DFT results

| compound | system | functional | remark | highest energy on the proposed pathway, relative to the vapour-phase reactant [eV] |
|---|---|---|---|---|
| the reaction PtF6* → PtF5* + F* on Si-terminated PtSi(011) (axes b < a < c) precovered with 15.8 Si per nm² | 1.58 nm² cell | rev-vdW-DF2 | this method missed its lab check on clean surfaces' barriers; the surface itself rearranges; the layer rearranges into a lower form than its reference; the search may have missed a lower arrangement of the layer; no saddle, as the path falls straight to the products; a reactant or product has no intact minimum; further bonds break past the saddle | -7.19 |
| the reaction WO2* → WO* + O* on Si-terminated tetragonal WSi2(112) precovered with 12.1 O per nm² | 1.24 nm² cell | r2SCAN+rVV10//rev-vdW-DF2 | the same calculation in rev-vdW-DF2 missed its lab check on clean surfaces' barriers; the surface itself rearranges; the layer rearranges into a higher form than its reference, and a lower one may exist; may include a further rebuilding of the surface; any barrier to entering the layer is left out; no saddle, and the path may rise further | -3.92 |
| the reaction SiH2Cl2* → SiHCl2* + H* on Si-terminated NbSi2(10-12) precovered with 16.3 F per nm² | 1.53 nm² cell | rev-vdW-DF2 | this method missed its lab check on clean surfaces' barriers; the layer has a lower arrangement that the search missed; the surface itself rearranges; counts from the reactant's rearranged layer; may include a further rebuilding of the surface; no saddle, and the path may rise further | 0.99 |
| the reaction Al(C2H5)2I* → Al(C2H5)2* + I* on Al-terminated D023-ZrAl3(110) | - | RPBE//rev-vdW-DF2 | no saddle, as the path falls straight to the products; a reactant or product has no intact minimum; further bonds break past the saddle | -0.58 |
| the reaction AlH2(Me-amd)* → AlH(Me-amd)* + H* on Al/Sc-terminated Al3Sc(111) | Me-amd: N,N'-dimethylacetamidinate | RPBE//rev-vdW-DF2 | no saddle, as the path falls straight to the products; the top lies below the separated reactants or products | -0.61 |
| RhCl(PF3)2(ads) → Rh(PF3)2(ads) + Cl(ads) on Rh(211) at a H precoverage of 11.2 nm⁻² | 1.78 nm² surface supercell | RPBE//rev-vdW-DF2 | no saddle, as the path falls straight to the products; a reactant or product has no intact minimum | -1.41 |